DFT results

| Compound | Symmetry | Method | Result |
|---|---|---|---|
| Pu3ScK4O8 | R-3m, no. 166 | r²SCAN | volume 16.4 Å³/atom |
| Pd2La2Ca3 | C2/m, no. 12 | r²SCAN | calculated energy band gap 0.00 eV |
| Ca2GeTe3 | Immm, no. 71 | r²SCAN+rVV10 | shear modulus μ 29.1 GPa; modulus of elasticity 71.8 GPa; Poisson's ratio σ 0.23; mass per unit volume 4.89 g/cm^3; bulk modulus B 45.0 GPa; elastic anisotropy (universal index) 1.2 |
| HfP2S8 | C2/m, no. 12 | r²SCAN+rVV10 shifted to the HSE06 gap | calculated onset–gap separation (E_onset − E_gap) 0.83 eV; direct absorption onset at α = 10 μm⁻¹ 3.22 eV; α_dir(589 nm) 0.20 per μm; photovoltaic efficiency limit of a 0.5 μm film from direct optical transitions 9.2 % |